We ran r²SCAN ΔSCF on an O atom (neighbours Ga at 1.90 Å (which has 4 O), Ga at 1.93 Å (3 O), Zn at 2.06 Å (4 O), Zn at 2.20 Å (4 O); 2.77 Å from the defect) at an O vacancy holding one H (charge +1; as H on metal; the missing O was bonded to 2 Ga and 1 Zn; nearest metals Ga at 1.8 Å, Ga at 2.7 Å, Zn at 3.0 Å, Zn at 3.5 Å and Ga at 3.6 Å) in a-Ga-Zn-O (cation ratio Ga:Zn = 1:1) (remark: not checked against measurements; a learned potential made the glass; without the cell's charged background, about 0.2 eV higher per unit of positive charge) and found that its O 1s XPS binding energy shift vs. the mean over O atoms in the defect-free film is 0.89 eV.